We ran HISS on CaRh3Ge2 (P6/mmm) (ε_[0001] = -3%, uniaxial) and found that its longitudinal stress in uniaxial tension (+) or compression (−) is -6.423 GPa.
We ran PBEsol on LaGa6Al (P4/mmm) (ε_[110] = +2%, uniaxial) and found that its longitudinal stress in uniaxial tension (+) or compression (−) is -0.020 GPa.